monoclinic Sr₂Ir₃O₈ (C2/m), element: Sr | harmonic phonons in HSE06 (with PBEsol+U's Born charges) | rms vibrational amplitude of strontium along a single axis at 0 K with the HSE06 hybrid functional 0.039 Å | rms vibrational amplitude of strontium along a single axis at 298 K with the HSE06 hybrid functional 0.081 Å